DFT results

Ba$_2$CaZn [Cmm2, no. 35]
functional: WC
D(E) averaged from about 0.4 eV below to about 0.4 eV above E$_F$: 1.194 states/eV per atom

ScZrSi2As2 [P4mm]
functional: PBEsol
D(E) averaged from about 0.4 eV below to about 0.4 eV above E$_F$: 0.512 states/eV per atom
frequency of the highest optical mode at Γ in the computed cell: 337.3 cm⁻¹

Hf$_5$ZrO$_6$ [P$\bar{6}$, no. 174], under +4.5% shear between [1$\bar{1}$00] and [0001]
functional: LDA
D(E) averaged from about 0.4 eV below to about 0.4 eV above E$_F$: 0.078 states/eV per atom

Hf$_3$Nb$_5$Ru$_4$ [I4/mmm, no. 139]
functional: r2SCAN
D(E) averaged from about 0.4 eV below to about 0.4 eV above E$_F$: 0.710 states/eV per atom
frequency of the highest optical mode at Γ in the computed cell: 220.4 cm⁻¹
mixing energy relative to Hf$_2$Ru and Nb$_2$Ru in the P4/mmm structure: 37.53 meV atom⁻¹

YTiBr$_6$ [R3, no. 146]
functional: BEEF-vdW
D(E) averaged from about 0.4 eV below to about 0.4 eV above E$_F$: 0.520 states/eV per atom
DOS spin polarization near E$_F$: 99.88 %
largest single-site spin moment (m$_{max}$): 0.926 μB

BaMn2PbGe [Cmcm]
functional: optB88-vdW
remark: not the ground state
D(E) averaged from about 0.4 eV below to about 0.4 eV above E$_F$: 0.853 states/eV per atom
DOS spin polarization near E$_F$: -15.86 %
largest single-site spin moment (m$_{max}$): 3.198 μB

CrAl$_5$ [P6$_3$22, no. 182], constrained to the MoAl$_5$ lattice
functional: LDA
D(E) averaged from about 0.4 eV below to about 0.4 eV above E$_F$: 0.319 states/eV per atom

ordered Cd$_{0.75}$Hg$_{0.25}$SbAs$_{0.5}$P$_{0.5}$ [Cm, no. 8]
functional: PBEsol
D(E) averaged from about 0.4 eV below to about 0.4 eV above E$_F$: 0.377 states/eV per atom
isotropic shear modulus μ (Hill approximation): 15.30 GPa
polycrystalline Young's modulus (Hill): 41.01 GPa
frequency of the highest optical mode at Γ in the computed cell: 234.8 cm⁻¹
mixing energy relative to Cd$_3$HgSb$_4$As$_4$ and Cd$_3$HgSb$_4$P$_4$ in the R3m structure: 3.858 meV atom⁻¹
ν$_H$: 0.340

L10 MnPd [P4/mmm]
functional: v2-sregTM
D(E) averaged from about 0.4 eV below to about 0.4 eV above E$_F$: 0.406 states/eV per atom
largest single-site spin moment (m$_{max}$): 3.912 μB
expt.: MnPd (CuAuI type, P4/mmm): ordered moment 4.4 μB (for Mn, 298 K, neutron diffraction)

Ir2In2Al [C2/m]
functional: r2SCAN
D(E) averaged from about 0.4 eV below to about 0.4 eV above E$_F$: 0.312 states/eV per atom
frequency of the highest optical mode at Γ in the computed cell: 428.6 cm⁻¹

ordered CaGe$_2$As$_{0.5}$P$_{1.5}$ [Pm, no. 6]
functional: rVV10
D(E) averaged from about 0.4 eV below to about 0.4 eV above E$_F$: 0.094 states/eV per atom
isotropic shear modulus μ (Hill approximation): 34.41 GPa
polycrystalline Young's modulus (Hill): 83.00 GPa
frequency of the highest optical mode at Γ in the computed cell: 293.0 cm⁻¹
mixing energy relative to CaGe$_2$P$_2$ and CaGe$_2$As$_2$ in the R$\bar{3}$m structure: 3.444 meV atom⁻¹
ν$_H$: 0.206

Ti$_2$TaMoNb$_2$C$_6$ [C2, no. 5], -1.5% (001) biaxial strain
functional: MN15-L
D(E) averaged from about 0.4 eV below to about 0.4 eV above E$_F$: 0.300 states/eV per atom

HfTe$_2$ [C2/m, no. 12]
functional: MS1
D(E) averaged from about 0.4 eV below to about 0.4 eV above E$_F$: 0.245 states/eV per atom

Mn$_6$Zn$_2$CN [Fm$\bar{3}$m, no. 225]
functional: LDA
D(E) averaged from about 0.4 eV below to about 0.4 eV above E$_F$: 1.124 states/eV per atom
DOS spin polarization near E$_F$: 0.65 %
largest single-site spin moment (m$_{max}$): 1.146 μB

HfZrVN$_3$ [P6$_3$mc, no. 186]
functional: HISS
D(E) averaged from about 0.4 eV below to about 0.4 eV above E$_F$: 0.178 states/eV per atom

ordered Ca$_2$IrIn$_{0.5}$Ga$_{0.5}$N [I4/mmm, no. 139]
functional: rev-vdW-DF2
D(E) averaged from about 0.4 eV below to about 0.4 eV above E$_F$: 0.461 states/eV per atom
frequency of the highest optical mode at Γ in the computed cell: 867.4 cm⁻¹

La$_3$Y$_3$Bi$_3$Te$_2$Se [Cm, no. 8]
functional: HISS
D(E) averaged from about 0.4 eV below to about 0.4 eV above E$_F$: 0.377 states/eV per atom

Co$_4$Al$_2$InGe [Pmmm, no. 47]
functional: HSEsol
D(E) averaged from about 0.4 eV below to about 0.4 eV above E$_F$: 0.300 states/eV per atom
DOS spin polarization near E$_F$: -7.85 %
largest single-site spin moment (m$_{max}$): 1.239 μB

La3Y3InGa2Ge3 [C2]
functional: HSE06
D(E) averaged from about 0.4 eV below to about 0.4 eV above E$_F$: 0.570 states/eV per atom

YScSe$_2$ [Cm, no. 8]
functional: LDA
D(E) averaged from about 0.4 eV below to about 0.4 eV above E$_F$: 0.491 states/eV per atom

Ca4Ir3RhAg2 [Cm]
functional: PBEsol
D(E) averaged from about 0.4 eV below to about 0.4 eV above E$_F$: 0.617 states/eV per atom
isotropic shear modulus μ (Hill approximation): 36.06 GPa
polycrystalline Young's modulus (Hill): 96.04 GPa
frequency of the highest optical mode at Γ in the computed cell: 237.4 cm⁻¹
mixing energy relative to Ca$_2$Rh$_2$Ag and Ca$_2$Ir$_2$Ag in the Immm structure: 6.779 meV atom⁻¹
ν$_H$: 0.332

BaMgAu2Sn [F222]
functional: r2SCAN
D(E) averaged from about 0.4 eV below to about 0.4 eV above E$_F$: 0.464 states/eV per atom

ordered Mo$_{0.5}$W$_{0.5}$Rh$_3$ [P$\bar{6}$m2, no. 187]
functional: AM05+SOC
D(E) averaged from about 0.4 eV below to about 0.4 eV above E$_F$: 0.767 states/eV per atom

Mo$_3$HfS$_7$Te [P3m1, no. 156]
functional: r²SCAN+D3(BJ)
D(E) averaged from about 0.4 eV below to about 0.4 eV above E$_F$: 0.135 states/eV per atom